Q: What does r2SCAN on r2SCAN+rVV10 geometries give for a freestanding HfO2 membrane with (001) faces and 6 cation layers, derived from the polar oIII polymorph (Pca2_1) (polar axis c, 1×2 cell, with 2 × (OH⁻ added on the positive face and H⁺ added on the negative face), doped with 2 Sm for Hf and 1 O vacancy per 52 Å² cell, dopants in the outermost cation layer at the polarization's positive face) (remark: not checked against measurements; includes a lasting rearrangement of the host)?
A: The solution energy (taking up bixbyite Sm2O3 and giving off monoclinic HfO2) is -0.533 eV per Sm.